Calculated properties

| compound | symmetry | case | functional | remark | result |
|---|---|---|---|---|---|
| gaseous InI3 | - | name: indium triiodide | binary-encounter-Bethe (BEB) theory on G0W0 levels//ωB97X-D3(BJ) | not checked against measurements | electron energy at the peak of the ionization cross section 56 eV |
| α-aluminium oxide | No. 167 | Co_i, charge -1, atom: O with 3 Al at 1.84 to 1.90 Å and 1 Co at 1.85 Å, 1.9 Å from the defect | HSE06 ΔSCF on r2SCAN geometries | such values missed their lab check | core-level O 1s binding-energy shift (relative to the perfect crystal) -1.15 eV |
| V_N + 2H defect close to the Al2O3/GaN(0001) interface | - | at a depth of 6.2 Å in GaN, measured from interface 2 between its N face (000-1) and Al2O3 | HSE06 | one site in one model; not checked against measurements | binding energy (positive if bound) relative to 2 separate atoms of interstitial H 5.1 Å into the GaN (Fermi level at mid-gap of GaN) 1.27 eV; binding energy (positive if bound) relative to 2 separate atoms of interstitial H 5.1 Å into the GaN (Fermi level at the CBM of GaN) 2.83 eV |
| short-circuited Pt(001)/BaTiO3(001)/Pt(001) capacitor with a tetragonal P4mm film | - | 17 cation planes thick, ending in TiO2, fcc Pt strained to fit the film, abrupt single-domain model, with Hf in place of all the outermost cations at its top interface, polarized toward the top interface, reached by spontaneous reversal from the opposite polarity, planes counted from the interface that the polarization points away from | r2SCAN+rVV10 | not checked against measurements | density of states at the Fermi level in cation plane 7 1.9e-05 per eV per cation; density of states at the Fermi level in cation plane 8 2.1e-07 per eV per cation; density of states at the Fermi level in cation plane 9 3.1e-06 per eV per cation; density of states at the Fermi level in cation plane 10 6.9e-08 per eV per cation; density of states at the Fermi level in cation plane 11 2.8e-05 per eV per cation; density of states at the Fermi level in cation plane 12 2.4e-06 per eV per cation |
| bare α-quartz SiO2(0001), closed by siloxane bridges | - | surface O atom (bonded to 2 Si, and to Al of the adsorbate; 0.1 Å above the adsorbate-free surface's top heavy atom) beside intact adsorbed AlMe2Cl, coverage 0.70 per nm² | r2SCAN ΔSCF on r2SCAN+rVV10 geometries | its lab check passed, but had no case like this | core-level O 1s binding energy (from the vacuum level of the adsorbate-free surface, calibrated to one measured line) 539.07 eV; core-level O 1s binding-energy shift (relative to the substrate's own line) 0.76 eV; initial-state part of the O 1s shift (relative to the substrate's own line) 0.91 eV; final-state (screening) part of the O 1s shift (relative to the substrate's own line) -0.15 eV |
| chlorinated rutile TiO2(110), with 2.6 terminal Cl and 2.6 bridging Cl per nm² | - | surface Ti atom (bonded to 5 O, and to Br of the adsorbate; 2.4 Å below the adsorbate-free surface's top heavy atom) beside reacted HBr (split into Br (on Ti) and H (on O)), adsorbed at a surface density of 0.87 × 10¹⁴ per cm² | r2SCAN+rVV10 | other products may be lower | shortest bond length Ti-O 1.93 Å; longest bond length Ti-O 2.08 Å; bond length Ti-Br (to the adsorbate) 2.46 Å |
| a-HfO2 on a-In2O3 | - | O atom (bonded to 1 H at 0.96 Å and 2 In at 2.17 to 2.27 Å; bonded to the added H; 2.7 Å into the amorphous In2O3 from the interface) at an In vacancy with added 3 H (charge +6; 3.0 Å into the amorphous In2O3 from the interface) in a stack | HSE06 | one small model of the interface; includes a wider rearrangement of the stack; an unsure alignment | intrinsic-atomic-orbital (IAO) charge of O (ground state) -0.79 e |
| aqueous conversion of [VO(HPO4)(H2O)4] (distorted octahedral, doublet, ligand bound by 1 phosphoryl O, protonated at phosphoryl O) to [VO(HPO4)(H2O)2] (square pyramidal, doublet, ligand bound by 2 phosphoryl O, protonated at phosphoryl O) | - | balanced by liquid water; ligand, in any protonation state: phosphate | r2SCAN-D4/SMD//B3LYP-D4 with no outer waters | not checked against measurements | standard Gibbs energy change at 25 °C -2.4 kJ/mol |
| bixbyite In2O3 | Ia-3 | Mg on In's site next to Si on In's site, in its lowest form at each charge | HSE06 | not checked against measurements | relaxation volume (charge 0) -11.9 Å³; slope of the formation energy with tensile biaxial strain in the (001) plane (charge 0, minimum over orientations) 63 meV/%; slope of the formation energy with tensile biaxial strain in the (001) plane (charge 0, maximum over orientations) 179 meV/%; slope of the formation energy with tensile strain under uniaxial stress along [110] (charge 0, minimum over orientations) -6 meV/%; slope of the formation energy with tensile strain under uniaxial stress along [110] (charge 0, maximum over orientations) 65 meV/% |
| rock salt ZnO with Li on 8.33% of the cation sites and Al on 8.33% of the cation sites | - | stress-free, one quasi-random Zn40Li4Al4O48 cell | LDA | the same calculation in r2SCAN+rVV10 missed its lab check | energy relative to the wurtzite phase 122.0 meV per formula unit |
| β-trisilicon tetranitride | - | Ge_Si-Si_N associate, charge +2, Cs symmetry, local vibrational mode: the 3rd highest of 3, mostly of atoms other than the defect's Si, in a phonon gap | r²SCAN | its lab check passed, but had no case like this; may lie within the host's longitudinal optical band | isotope shift of the harmonic wavenumber (³⁰Si in place of ²⁸Si at the defect's Si) -0.5 cm-1 |
| 4H-carborundum | No. 186 | Ga_Si-V_C associate, 4H polytype, charge 0, spin 1/2, on the hexagonal site of Si and the quasi-cubic site of C, about Cs symmetry, nucleus: Si with 3 C at 1.87 to 1.89 Å, with the most spin | DD-PBE0 on HSE06 geometries | - | net spin on the atom (in its Voronoi cell) 0.369 electrons |
| Cl_O in low-density a-InGaZnO4 (5.24 g/cm³) | - | - | HSE06 (relaxed in HSE06) | a learned potential made the glass; not checked against measurements | standard deviation over sites of the Fermi level, counted upwards from the conduction band minimum, at which the ion takes two electrons and parts into a neutral O vacancy and a distant ion (charge +1) 0.19 eV |
| the third transition state in the aqueous cleavage of the Ge-O bond of Ge(OH)F2-OSiH3 (a cluster model of SiGe's oxide) by H2O2 (keeping its O-O bond) | - | 3 further explicit waters, etchant at 1 mol/L, associative path; at this point: Ge-O forms | B3LYP-D4/C-PCM | - | Ge-O distance (bond to the leaving group) 1.796 Å; magnitude of the imaginary frequency 46 cm-1; Ge-O distance (forming bond) 2.840 Å; angle between the forming bond and the bond to the leaving group 75 degrees |
| hexagonal gallium mononitride | - | S_N-V_Ga associate, charge 0, spin 1, about C1 symmetry, nucleus: N with 3 Ga at 1.93 to 1.94 Å, with the most spin, mean of 2 alike | r2SCAN on HSE06 geometries | in a test radical the isotropic part was over 25% off the all-electron value | isotropic ¹⁴N hyperfine coupling a 30.9 MHz; axial ¹⁴N hyperfine coupling b (A∥ = a + 2b) 18.9 MHz |
| CH3O on acac-precovered Rh(211) (1.7 acac/nm²) | - | 1.78 nm² cell, acac: acetylacetonate | rev-vdW-DF2 | - | net Bader charge on the adsorbate -0.42 e; work function change on adsorption -0.06 eV; highest harmonic wavenumber of the adsorbate 2975 cm-1 |
| monoclinic zirconium oxide | - | F_O-Y_Zr associate, charge -1, spin 1/2, on the O site with 3 Zr at a mean 2.09 Å, about C1 symmetry, nucleus: O with 4 Zr at 2.14 to 2.30 Å, 2.14 Å from the atom with the most spin | DD-PBE0 on HSE06 geometries | - | isotropic ¹⁷O hyperfine coupling a 0.19 MHz; axial ¹⁷O hyperfine coupling b (A∥ = a + 2b) -6.51 MHz; quadrupole coupling eQVzz/h of ¹⁷O 0.34 MHz; net spin on the atom (in its Voronoi cell) 0.076 electrons |
| monoclinic hafnium dioxide | - | Sn_Hf-Sn_Hf associate, charge -1, spin 1/2, about C1 symmetry, nucleus: O with 3 Hf at 2.14 to 2.19 Å and 1 Sn at 2.30 Å, 2.3 Å from the atom with the most spin | HSE06 | this charge is never the stable one | principal ¹⁷O hyperfine value (smallest in size) -96.1 MHz; principal ¹⁷O hyperfine value (middle in size) -96.5 MHz; principal ¹⁷O hyperfine value (largest in size) -136 MHz; core-polarization part of the isotropic ¹⁷O hyperfine coupling 9.56 MHz |
| near-interfacial V_O in an amorphous ZrO2/Al2O3 bilayer, both layers amorphous | - | 3.2 Å deep in the a-ZrO2 layer measured from interface 1, bonded to 3 Zr | TASK | one site in one model; a metastable level in HSE06; the glass itself may hold the carrier; a lower structure may be missing; the same calculation in HSE06 missed its lab check | transition level above valence band of amorphous ZrO2 (+2/+1) 4.09 eV |
| β-Ga2O3 | C2/m | Hf on Ga's site next to Li on Ga's site, in its lowest form at each charge | HSEsol | the supercell may bias an open shell's anisotropy; not checked against measurements | lowest principal value of the elastic dipole (positive if it expands the crystal) (charge 0) 9.8 eV; middle principal value of the elastic dipole (positive if it expands the crystal) (charge 0) 12.3 eV; highest principal value of the elastic dipole (positive if it expands the crystal) (charge 0) 14.3 eV |
| solid Sc(C12H22NO2)3 (C12H22NO2 has SMILES CCC(C=C([O-])C(C)(C)C)=NCCOC) | - | molecular crystal, space group P21/c, 4 formula units per primitive cell, hypothetical packing copied from the Er analogue | rev-vdW-DF2 | this method missed its lab check on differences between like compounds; this functional's sublimation energies depend on the pseudopotentials | static sublimation energy (no vibrations) 187.1 kJ/mol; sublimation enthalpy at 298 K (estimated as the static energy minus 2RT) 182.1 kJ/mol; energy to separate the crystal into unrelaxed molecules 204.1 kJ/mol; energy change of a free molecule on relaxing from its shape in the crystal -17.1 kJ/mol |
| reaction Ru(C2H5)Cp(CO)2* → Ru(C2H5)(CO)2* + (Cp)* on Ru(10-11) | - | - | rev-vdW-DF2 | this method puts whole depositions too far uphill | reaction energy (each species adsorbed separately) -1.52 eV |
| non-crystalline Ga-Zn oxide of metal composition Ga:Zn = 1:5 | - | Zn atom (neighbours O at 1.93, 2.08 and 2.09 Å; H at 1.63 and 2.19 Å; nearest metal Zn at 2.72 Å; 1.63 Å from the defect) at an O vacancy holding two H (charge 0; as two H on metals; the missing O was bonded to 4 Zn; nearest metals Zn at 2.0 Å, Zn at 2.1 Å, Zn at 2.4 Å, Zn at 2.8 Å and Zn at 2.9 Å) | LAK ΔSCF on r2SCAN geometries | not checked against measurements; a learned potential made the glass; includes a lasting rearrangement of the glass | core-level Zn 2p binding-energy shift (relative to its element's mean in the defect-free film) 0.61 eV |
| wurtzite zinc monoxide | No. 186 | Na_Zn-Si_Zn associate, charge +1, C1 symmetry, atom: the defect's Si, with 4 O as neighbours | r²SCAN | - | single-atom (Einstein) wavenumber (stiffest axis, with all other atoms held) 653 cm-1; single-atom (Einstein) wavenumber (middle axis, with all other atoms held) 610 cm-1; single-atom (Einstein) wavenumber (softest axis, with all other atoms held) 604 cm-1 |